According to HSE06 ΔSCF on r2SCAN+rVV10 geometries, a Zr atom (in C8H25N4Zr; bonded to 4 N, and to O of the surface) of reacted Zr(NMe2)4 (turned into C8H25N4Zr (with H from the slab, on O)) on Si₀.₅Ge₀.₅(100) with OH and H coadsorbed at the Si and Ge sites, respectively, of every dimer, on alternate sides of the row (0.82 nm⁻² coverage) (remark: not checked against measurements; one random arrangement of the alloy; other products may be lower; less sure, as electrons probably drifted into a level that the hole pulls down; less sure for a transition metal in a compound) has a core-level binding-energy shift of Zr 3d5/2 with respect to Zr bonded to 4 N in Zr(NMe2)4 vapor of -0.29 eV. According to harmonic transition-state theory on rev-vdW-DF2, the reaction MoHF4* + H* → MoF4* + H2* on Mo(110) (remark: this method missed its lab check on barriers; only an estimate, as no saddle converged) has a log₁₀(k1/s⁻¹), forward step, per site with θ = 1 for each adsorbed reactant, T = 200 °C of 7.3, a log₁₀(k1/s⁻¹), forward step, per site with θ = 1 for each adsorbed reactant, T = 300 °C of 8.3, a log₁₀(k1/s⁻¹), forward step, per site with θ = 1 for each adsorbed reactant, T = 400 °C of 9.0 and a log10 of the site-normalized backward rate constant in s⁻¹ at unit coverages, 300 °C of 11.9. According to RPBE//rev-vdW-DF2, WO₂ on the Si-terminated tetragonal WSi₂(112) surface at an initial O coverage of 12.1 atoms/nm² (supercell area of 1.24 nm²) (remark: the same calculation in rev-vdW-DF2 missed its lab check on clean surfaces; the surface itself rearranges; the layer rearranges into a higher form than its reference, and a lower one may exist; an adsorbed state may be short-lived; may include a further rebuilding of the surface) has a binding energy to the surface (negative if bound) of -3.65 eV. At the r²SCAN level, an O vacancy near the interface of monoclinic ZrO2(001) on amorphous SiO2 (0.6 Å into the amorphous SiO2 from interface 2, at a site bonded to 1 Si + 1 Zr) (remark: one site in one model; not converged with the cell's size; the same calculation in HSE06 missed its lab check) shows an effective correlation energy U (negative for negative-U behavior), charge state +1 of -0.90 eV. According to harmonic transition-state theory on rev-vdW-DF2, CH₂CHCH₂ loss from Ir(CH₂CHCH₂)(CO)₃* to give Ir(CO)₃* and CH₂CHCH₂* on Ir(111) with a pre-existing adlayer of 3.1 CH₂CHCH₂ per nm² (supercell area of 1.61 nm²) (remark: this method missed its lab check on clean surfaces' barriers; a bond is so stretched that an adsorbate may be little more than its pieces; a ligand is bound by another atom than usual; the barrier may be far too high, as the path may not begin at the reactant's lowest pose; may be too fast, as any rise to the separated fragments isn't counted) has a log10 of the forward rate coefficient in s⁻¹ at 200 °C of 5.8, a log10 of the forward rate coefficient in s⁻¹ at 300 °C of 7.2 and a log10 of the forward rate coefficient in s⁻¹ at 400 °C of 8.2. According to r²SCAN, an In atom (bonded to 5 O at 2.06 to 2.22 Å) in a-In-Ga-O (cation ratio In:Ga = 2:1) (pristine structure from quench run 6) (remark: such values missed their lab check, which had only other elements; a learned potential made the glass; the sign means little, as η is near 1) has an indium-115 quadrupolar coupling C_Q of -179 MHz and a quadrupolar asymmetry parameter ηQ of 0.93. At the HSE level, a W–Y defect pair (W_Hf–Y_Hf) in baddeleyite-type hafnia (minimum-energy configuration at every charge state) (remark: not checked against measurements) shows a minimum principal component of the elastic dipole tensor, charge state +1, Fermi level at the valence band maximum (positive for expansion) of -0.5 eV, an elastic dipole P_mid (intermediate eigenvalue, positive for outward expansion of the crystal), charge +1, EF = VBM of 2.2 eV and a most positive principal value of the elastic dipole tensor for charge state +1, Fermi level pinned at the VBM (positive for an expansive defect) of 4.7 eV. At the HSE06 on r2SCAN geometries level, an O atom (bonded to 3 In at 2.07 to 2.22 Å) in a-In₂O₃ (pristine structure from quench run 7) (remark: such values missed their lab check; a learned potential made the glass) shows a ¹⁷O quadrupole coupling constant (C_Q) of 5.79 MHz.